Computed values

At the r2SCAN level, Sc2PbTiO6 [R3, no. 146] shows a m_e* of 3.18 mₑ.
At the PBEsol level, V4Nb [R-3m, no. 166] (remark: doubtful) shows a basal-plane ρ_e-ph at 300 K of 42.46 micro-ohm cm, a phonon-limited resistivity along the c axis at 300 K of 39.35 micro-ohm cm, an EPC constant λ of 1.573 and a mean free path of electrons at 300 K of 1.421 nm.
At the HSE06 level, InAlGa2As4 [Amm2, no. 38] shows a theoretical energy band gap of 1.14 eV.
According to HSE06, K3Ag3Bi2 [R-3m, no. 166] has a m_e* of 0.25 mₑ.